{"compound": "tetragonal Sr₂TiRuO₆", "space_group": "P4/mmm", "system": "in the unit cell of Ba₂TiRuO₆", "method": "DFT-r2SCAN", "density of states N(E) averaged over approximately EF ± 0.2 eV [states/eV per atom]": 0.136, "largest on-site spin moment [μ_B]": 1.156}